First-principles data

PBEsol predicts that moissanite-6H (SiC) (started as P63mc) has a calculated E_g of 1.92 eV. Experiment gives it a band gap of 3.0 eV (6H, 300 K, indirect). LDA gives cubic In2Ge2O7 (+2% biaxial strain in the (001) plane, other dimensions held) (remark: doubtful) a directionally averaged hole effective mass (harmonic mean) of 1.724 mₑ. PBEsol predicts that Ni2PrB2C (I4/mmm) (-1.2% biaxial strain in the (110) plane) has a strain perpendicular to the (110) plane of 1.184 %. PBE gives GeSi2O6 (C2) (+1% biaxial strain in the (001) plane) a distance from Ge to its farthest first-shell neighbor of 1.755 angstrom and a strain perpendicular to the (001) plane of -0.431 %. r2SCAN predicts that cubic SrHfO3 (Pm-3m) has a V/N of 13.8 A^3/atom. PBE predicts that Ho4Ni3Al16 (P4/mmm) has a ΔE_f of -0.48 eV/atom. PBEsol predicts that ordered Ga0.5Al1.5O3 (R3) (+1.5% uniaxial strain along [0001]) has a mean transverse strain ε_trans of -0.290 %. PET-MAD-S 1.6 (machine-learned potential) gives HfZr3Si4 (Pm) a V/N of 17.5 A^3/atom.